{"compound": "4H-silicon carbide", "system": "substitutional arsenic on the silicon site paired with substitutional vanadium on the silicon site, 4H polytype, charge +1, spin 1/2, on the hexagonal site of Si and the quasi-cubic site of Si, about Cs symmetry, nucleus: Si with 4 C at 1.86 to 1.89 Å, 3.11 Å from the atom with the most spin, mean of 2 alike", "method": "HSE", "integrated spin magnetization in the atom's Voronoi volume [electrons]": 0.008, "l = 0 projected spin population in the atom's PAW sphere [electrons]": 0.003, "atomic p spin population ρ_p (PAW sphere) [electrons]": 0.005, "atomic d spin population ρ_d (PAW sphere) [electrons]": -0.001}